Computed values

rev-vdW-DF2 gives chd adsorbed on Rh(111) precovered with 1.9 acac per nm² (1.57 nm² cell, acac: acetylacetonate, chd: 1,3-cyclohexadiene) a closest C(ads)–Rh(surf) contact of 2.12 angstrom, a closest H(ads)–Rh(surf) contact of 1.97 angstrom and a maximum C-C bond length within the adsorbate of 1.53 angstrom.
BEEF-vdW on rescaled rev-vdW-DF2 geometries predicts that Zn substituting for one Cu atom at a depth of 2.1 Å in Cu(111) (remark: the same calculation in rev-vdW-DF2 missed its lab check on pure metals) has a substitution energy E_sub (Zn on the Cu site, elemental solid reference states) of -0.19 eV and a solute segregation energy (zero at the corresponding site 4.1 Å deep, negative where this site is more stable) of 0.02 eV.
PBE0-D3(BJ)/SMD//B3LYP-D4 with 12 explicit outer waters gives the reaction [Cd(NO3)(H2O)5]⁺(aq) ⇌ [Cd(NO3)(OH)(H2O)4](aq) + H⁺(aq) (ligand, in any protonation state: nitrate) (remark: the same calculation in ωB97M-V/SMD missed its lab check; the method's mean absolute error on like measurements is 2.2 log units; a species may have a lower form) a −log Ka at 25 °C of 8.0.
r2SCAN+rVV10 predicts that Ir adatom on free-standing O-doped 1H-WS2 monolayer (one upper-face S replaced by O) (adatom arriving from the upper side, at its relaxed position, 81-atom periodic layer) has a HOMO level, with the atom-side vacuum level as zero of -5.33 eV and a LUMO energy relative to the vacuum level on the atom's side of -4.76 eV.
RPBE on rescaled r2SCAN geometries predicts that C interstitial migration in Ni2Al3 in P-3m1, No. 164 (remark: not checked against measurements) has a migration energy Em within the (001) plane excluding ZPE of 0.46 eV and an energy barrier to diffusion parallel to the (001) plane with zero-point vibrational energy from r2SCAN of 0.42 eV.
harmonic transition-state theory on rev-vdW-DF2 predicts that the reaction Hf(N(CH3)2)N* + H* → HfN* + HN(CH3)2* on Hf/N-terminated HfN(100) (remark: this method missed its lab check on barriers; the program warned about an electronic state; the saddle is only one stage's, and another may be higher; DFT didn't follow the whole path) has a lg(kf/s⁻¹) at 200 °C, site-normalised, unit coverages of -6.6, a lg(kf/s⁻¹) at 300 °C, site-normalised, unit coverages of -3.0, a lg(kf/s⁻¹) at 400 °C, site-normalised, unit coverages of -0.5 and a log10(k_rev/s⁻¹) at 300 °C, per site at unit coverages of 7.3.
r2SCAN meta-GGA gives an O vacancy with added 2 F near the interface of amorphous SiO2 on amorphous InGaZnO4 (0.7 Å into the amorphous InGaZnO4 from interface 2) (remark: one site in one model; a lower structure may be missing; includes a wider rearrangement of the stack; not checked against measurements) an EB (bound if positive) relative to 2 separate interstitial F atoms at 3.8 Å in a-SiO2, for EF = E_VBM(a-InGaZnO4) of 3.54 eV.
LAK gives Mg3Au in P63/mmc (r2SCAN structure) a Fermi velocity averaged over the Fermi surface of 10.3 ×10⁵ m/s.
RPBE on r2SCAN+rVV10 geometries predicts that a short-circuited SrRuO3/BaTiO3/SrRuO3 (001) capacitor with a tetragonal P4mm film and SrO-terminated electrodes (9 cation planes thick, ending in TiO2, cubic perovskite SrRuO3 strained to fit the film, abrupt single-domain model, polarity named as it started) (remark: not checked against measurements; the film is so thin that its interfaces distort its middle; the film lost most of its polarization as it relaxed) has an internal electric field along the film normal (positive along the polarization) of -0.5 MV/cm.
r2SCAN+rVV10 gives a free-standing (111) film of 5 cation layers cut from polar orthorhombic (Pca21) ZrO2 (polar axis c, with 6 H2O taken up on each face per 46 Å² cell) (remark: not checked against measurements) a mean cation q_Bader (cation layer 1 from the +P face) of 2.69 e, a mean cation q_Bader (cation layer 2 from the +P face) of 2.68 e, a mean cation q_Bader (cation layer 3 from the +P face) of 2.68 e, a mean cation q_Bader (cation layer 4 from the +P face) of 2.68 e and a mean cation q_Bader (cation layer 5 from the +P face) of 2.69 e.
r2SCAN ΔSCF on r2SCAN+rVV10 geometries gives an O atom (bonded to C and Al, and to Ti of the surface) of intact adsorbed AlMe2(OiPr) on pristine TiN(100) (surface concentration Γ = 0.86 nm⁻²) (remark: its lab check passed, but had no case like this; the hole is probably overscreened in this small cell) an O 1s binding energy (referenced to the Fermi level, calibrated to one measured line) of 532.48 eV.
RPBE on r2SCAN geometries predicts that rhodium impurity atoms dissolved in nickel monoaluminide in Pm-3m, No. 221 (Δμi ≤ 0 and vacancy E_f ≥ 0 as the only bounds on the rich limits, no limits from other compounds) (remark: the same calculation in r2SCAN missed its lab check) has an equilibrium Ea for Ni-vacancy-assisted diffusion from the ground-state site, Ni-rich of 3.82 eV and a Q (V_Ni mechanism, equilibrium, Al-rich, from the most stable site) of 2.78 eV.
ωB97M-V/SMD//B3LYP-D4 gives the first transition state in the aqueous cleavage of the Si-C bond of Si(CH3)2(OH)-CH3 (a cluster model of a low-k organosilicate) by acid hydrolysis with H3O⁺ (3 further explicit waters, etchant at 1 mol/L, dissociative path; at this point: Si-C breaks and 2 H transfers) a Wiberg index of the scissile Si–C bond to the leaving group of 0.48, an IAO-derived charge of the silicon center of 1.65 e and an IAO partial charge of the leaving carbon atom of -0.89 e.
transition-state theory on r2SCAN+rVV10 predicts that the reaction O-H* + O-WCl4* → (O)2WCl3* + HCl (later ligand exchange; following O-H* + WCl5 → O-WCl4* + HCl; the grafted W is bonded to one O of the surface) on hydroxylated (0001) surface of α-Al2O3 with a bridging OH density of 15.3 nm⁻² (1.37 nm² surface cell) (remark: this method missed its lab check on barriers) has a log10 of the rate constant in s⁻¹ at 100 °C of 6.3, a log10 of the rate constant in s⁻¹ at 200 °C of 7.6, a log10 of the rate constant in s⁻¹ at 300 °C of 8.5 and a log10 of the rate constant in s⁻¹ at 400 °C of 9.1.
r2SCAN + spin-orbit coupling + Boltzmann transport gives D022 HfGa3 (remark: the same calculation in r2SCAN missed its lab check) a phonon-limited electrical resistivity along a at 673 K of 26.4 micro-ohm cm, an electron-phonon resistivity at 673 K along [001] of 29.4 micro-ohm cm and an average electrical resistivity over crystal directions at 673 K, phonon scattering only of 27.3 micro-ohm cm.
r2SCAN-D4//ωB97X-D3(BJ) predicts that the gas-phase DEA channel W(OH)4 + e⁻ → W(OH)3⁻ + OH (remark: not checked against measurements) has a thermodynamic energy threshold E_thr at 0 K of 3.64 eV.